Computed values

When NbO10Ta3 [Pm] (biaxial ε∥ = +2.4%, (001) plane) is calculated with PET-MAD-S 1.6 (machine-learned potential), the V/N is 18.8 Å³/atom.

When a freestanding sheet of Se2V (+0.5% equibiaxial in-plane strain) is calculated with GGA-PBEsol (remark: not the ground state), the total energy per atom referenced to zero strain is 0.370 meV atom⁻¹ and the mean normal membrane stress (tension positive) is 0.455 N/m.

When Cu5In3O4 [Cm] (biaxial ε∥ = -3%, (010) plane) is calculated with SevenNet-0 (machine-learned potential), the total energy per atom referenced to zero strain is 3.546 meV atom⁻¹ and the mean biaxial stress (tension positive) is -1.092 GPa.

When BaO6SrTi2 [I4mm] (+3% shear deformation between [001] and [100]) is calculated with mBJ, the conduction-band effective mass is 1.10 m0.

When a sheet of MoTe2 is calculated with SCAN, the conduction band minimum below the vacuum level is 3.74 eV.

We ran MACE-MPA-0 (machine-learned potential) on B2 NiTi and found that its formation enthalpy is -0.35 eV/atom. Measurements on it find a formation enthalpy of -67.7 kJ/mol (B2, 298.15 K, calorimetry).

When Al2NP [P-4m2] is calculated with MACE-MPA-0 (machine-learned potential), the single-crystal elastic constant C44 is 79.85 GPa.

When GeS4SbSc [I-4m2] is calculated with GGA-PBE, the V/N is 22.2 Å³/atom.